First-principles data

* TmFe2Ge2 (I4/mmm): r2SCAN meta-GGA volume-normalised absorption cross-section of a small spherical particle in water over 400–700 nm 18 μm²/μm³, volume-normalised absorption cross-section of a small spherical particle in water over 700–1350 nm 5.6 μm²/μm³
* Cr2(PO4)3 (R-3): r2SCAN+U spontaneous magnetization 0.17 T, spin polarization at the Fermi level 100 %
* Sr2FeIr2 (Immm): r2SCAN meta-GGA N(EF) with SOC 0.55 per eV per atom
* CmH2I (R-3m): r2SCAN+rVV10 electron effective mass m* 3.70 m_0
* LaIn2Ge2 (P-3m1): r2SCAN meta-GGA reflectance dip wavelength 430 nm, R_min at the reflectivity dip 51 %
* clinopyroxene NaFeGe2O6: r2SCAN+U shifted to the HSE06 gap long-wavelength limit of the optical refractive index n∞ 1.84, high-frequency dielectric constant ε∞ 3.37, refractive index n (λ = 589 nm) 1.88, long-wavelength birefringence 0.061, double refraction for 589 nm light 0.071, constringence 27
* KTlAsSe3 (Pmmn): r2SCAN+rVV10 unscreened Drude plasma energy 2.55 eV, lowest principal unscreened plasma frequency 0.19 eV, energy of the lowest plasmon mode 1.66 eV, interband threshold energy Eib 0.51 eV, spectral width of the transmission window above the plasmon 0.06 eV, αs (opaque sample) 69 %
* NiAlIO6 (P4_2nm): r2SCAN shifted to the HSE06 gap lowest photon energy with direct absorption coefficient α_dir ≥ 1 μm⁻¹ 3.58 eV, theoretical absorption edge offset above Eg 0.54 eV, lowest photon energy with direct absorption coefficient α_dir ≥ 10 μm⁻¹ 3.97 eV, direct-transition absorption coefficient α(589 nm) 0.00 per μm, ideal solar conversion efficiency of a 0.5 micron thick PV cell without phonon-assisted absorption 1.1 %
* Y6PdGe2 (P-62m): r2SCAN meta-GGA ⟨q_Bader⟩(Y) 1.29 e, ⟨q_Bader⟩(Pd) -2.98 e, ⟨q_Bader⟩(Ge) -2.39 e
* SrLaAuZn (P4mm): r2SCAN meta-GGA N(EF) with SOC 0.58 per eV per atom
* BaCaNiZn (R3m): r2SCAN+rVV10 reflectance dip wavelength 460 nm, R_min at the reflectivity dip 50 %
* Hg2GeF8 (C2/m): r2SCAN + SOC spin-splitting energy ΔE (VB) 0.00 meV, coefficient α of the SOC-induced valence-band spin splitting 0.00 eV Å, spin-orbit-induced spin splitting in the conduction band 0.00 meV, k-linear conduction-band spin-splitting coefficient 0.00 eV Å
* Ba12SrAg6 (Im-3): r2SCAN meta-GGA bulk modulus 11.4 GPa
* ZrTi3 (Pmm2): r2SCAN meta-GGA volume-normalised absorption cross-section of a small spherical particle in water over 400–700 nm 12 μm²/μm³, volume-normalised absorption cross-section of a small spherical particle in water over 700–1350 nm 3.6 μm²/μm³
* Ge2VO6 (P2_1/c): r2SCAN+U spontaneous magnetization 0.10 T
* V3W3B4 (Amm2): r2SCAN meta-GGA real part ε1 of the complex permittivity for 633 nm light 2.2, Im(ε) at 633 nm 28
* CuSnTeO6 (C2/c): r2SCAN+U ΔEf -1.26 eV atom⁻¹
* Y2InC (R-3m): r2SCAN meta-GGA unscreened plasma frequency 3.35 eV, Fermi-surface rms average of vF 4.15 ×10⁵ m/s, resistivity–mean free path product (ρλ) 22.2 ×10⁻¹⁶ Ω m², smallest intraband plasma frequency 2.04 eV, maximum Drude plasma frequency 3.84 eV, ρ × λ (best axis) 18.4 ×10⁻¹⁶ Ω m²
* YCuSnSe3 (P2_1/m): r2SCAN+rVV10 D_calc 5.81 g/cm³
* Ag2CdSiO4 (I-4): GW (G₀W₀@HSE06) theoretical lowest direct bandgap 3.05 eV, QP renormalization factor Z_VBM 0.79, quasiparticle residue at the bottom of the conduction band 0.84, theoretical band gap with SOC 2.06 eV, theoretical SOC-corrected minimum direct gap 3.02 eV
* Ba3SrTa2O9 (P63/m): r2SCAN meta-GGA electron effective mass m* 2.00 m_0
* SrPt2Ga5 (Immm): r2SCAN meta-GGA real part ε1 of the complex permittivity for 633 nm light -11, Im(ε) at 633 nm 25
* Y2Ru5Al9 (I4/mmm): r2SCAN meta-GGA G-modulus 97.8 GPa, tensile modulus 241 GPa, Poisson ratio (ν) 0.23, D_calc 6.11 g/cm³, bulk modulus 149 GPa, universal elastic anisotropy (AU) 0.07
* YIr2Sn2 (P4/nmm), 119Sn Mössbauer spectrum: r2SCAN meta-GGA mean IS (vs. CaSnO3 or SnO2) 1.43 mm/s